First-principles data

Compound	Symmetry	System	Functional	Remark	Result
WN	I4/mmm	-	PBE	-	DOS near E_F (about ±0.2 eV) 0.397 states/eV per atom
tetragonal Sr₂AlTaO₆ (strontium aluminum tantalate)	P4/mmm, no. 123	+1% biaxial strain in the (001) plane	SCAN	doubtful	effective mass of electrons 0.44 m₀
monoclinic MoSeTe	Pm, no. 6	-0.8% biaxial strain in the (001) plane	HSE06@PBE	-	theoretical energy gap 1.14 eV
trigonal Cd₃SeTe₂	P3̄m1, no. 164	-	r2SCAN	-	DOS near E_F (about ±0.2 eV) 0.281 states/eV per atom